Calculated properties

| formula | symmetry | system | theory | remark | result |
|---|---|---|---|---|---|
| (001)-oriented NbRuP surface | Pnma, No. 62 | 7.1 Å thin film | DFT (LDA) | - | DOS within ~0.2 eV of E_F 0.872 states/eV per atom |
| La4MoSeS2Te8 | Cm | - | r²SCAN+D3(BJ) | - | magnetic moment 0.10 μ_B/atom |
| Zn2Cu3NiSe8 | Imm2, No. 44 | - | TM | doubtful: it includes the strain energy of another functional's geometry | ΔE_mix vs. F-43m Zn5NiSe8 and F-43m Cu5NiSe8 7.857 meV atom⁻¹ |
| EuSeS | Cm, No. 8 | - | SOGGA | doubtful: it includes the strain energy of another functional's geometry | E_form -1.41 eV per atom |
| TaAsO5 | P4/n | (100) surface, 13.3 Å film | OFR2 | doubtful: it includes the strain energy of another functional's geometry | γ_surf 1.18 J/m^2 |
| (110)-oriented MgAgP surface | F-43m, No. 216 | 10.7 Å thin film | HSE12s | - | valence band maximum below the vacuum level 4.48 eV |
| ScSiTe3 | P-31m | sheet, 1 layer | rev-vdW-DF2 | - | CBM depth below vacuum 4.90 eV |
| NaLiMnBr2Cl2 | Pm, No. 6 | - | DFT (LDA) | - | highest spin magnetic moment among all atomic sites 4.292 Bohr magnetons |